When Ta6NbCo6 (No. 166) is calculated with r2SCAN, the sizes of spin moments (with spin-orbit coupling, Co) is 0.76 μB and the net spin moment (with spin-orbit coupling) is 1.37 μB per formula unit.
We ran r²SCAN+U+rVV10 on CsVSbI6 (No. 149) and found that its sizes of spin moments (with spin-orbit coupling, V) is 2.68 μB.
We ran r2SCAN on Gd2YMg3Pd2Au (No. 38) and found that its sizes of spin moments (with spin-orbit coupling, Gd) is 7.17 μB.
When GdAgW2O8 (No. 12) is calculated with r2SCAN, the sizes of spin moments (with spin-orbit coupling, Gd) is 6.85 μB and the net spin moment (with spin-orbit coupling) is 6.97 μB per formula unit.
We ran r2SCAN on V2Ni5Ir (No. 55) and found that its sizes of spin moments (with spin-orbit coupling, V) is 0.75 μB.
When CoAlOsO6 (P-31c) is calculated with r²SCAN+U, the sizes of spin moments (with spin-orbit coupling, Co) is 2.61 μB, the sizes of spin moments (with spin-orbit coupling, Os) is 0.47 μB and the net spin moment (with spin-orbit coupling) is 2.06 μB per formula unit.
We ran r²SCAN+U on NaNb2WO8 (No. 2) and found that its sizes of spin moments (with spin-orbit coupling, W) is 0.37 μB.
We ran r²SCAN+U on Tl3Cd2VF9 (No. 164) and found that its sizes of spin moments (with spin-orbit coupling, V) is 2.27 μB and its net spin moment (with spin-orbit coupling) is 3.00 μB per formula unit.
When UHg2 (No. 191) is calculated with r2SCAN, the sizes of spin moments (with spin-orbit coupling, U) is 2.56 μB.
We ran r2SCAN on Co4Ni4Pt5 (No. 87) and found that its sizes of spin moments (with spin-orbit coupling, Co) is 2.14 μB, its sizes of spin moments (with spin-orbit coupling, Ni) is 0.84 μB, its sizes of spin moments (with spin-orbit coupling, Pt) is 0.37 μB and its net spin moment (with spin-orbit coupling) is 12.93 μB per formula unit.
We ran r²SCAN+U on FrBa2Co2F9 (No. 160) and found that its sizes of spin moments (with spin-orbit coupling, Co) is 2.61 μB.
We ran r²SCAN+rVV10 on Ba2CuUS5 (No. 36) and found that its sizes of spin moments (with spin-orbit coupling, U) is 1.10 μB.
We ran r2SCAN on YbFe2P2 (No. 139) and found that its sizes of spin moments (with spin-orbit coupling, Fe) is 0.69 μB.
We ran r²SCAN+U on CaCu3Ga2Ta2O12 (No. 201) and found that its sizes of spin moments (with spin-orbit coupling, Cu) is 0.69 μB.
We ran r²SCAN+rVV10 on Pa2ICl8 (No. 12) and found that its sizes of spin moments (with spin-orbit coupling, Pa) is 0.37 μB and its net spin moment (with spin-orbit coupling) is 0.81 μB per formula unit.
We ran r²SCAN+rVV10 on Na2CrHf2Te6 (C2/m) and found that its sizes of spin moments (with spin-orbit coupling, Cr) is 3.60 μB and its net spin moment (with spin-orbit coupling) is 3.91 μB per formula unit.